Compound	Symmetry	System	Method	Remark	Surface energy [J/m2]
(111) Tm5Ru2 surface	C2/c, No. 15	-	r2SCAN	-	1.15
CaAl3	P63/mmc	(11-23) surface	r2SCAN	-	0.94
LaSc2S4	Cmcm	(130) surface	r2SCAN	-	0.63
(221) NiSO4 surface	Cmcm, No. 63	-	r2SCAN+U	-	0.83
(10-1) Pb15RhS32 surface	P1, No. 1	-	r2SCAN	-	0.28
(010) wurtzite-kesterite Cu2ZnSiS4 surface	-	-	r2SCAN	-	0.37
(13-3) Cu2SiSe2S surface	Cc, No. 9	-	r2SCAN	may be polar	0.37
Mo2B9P13	R3m	(11-20) surface	r2SCAN	-	2.03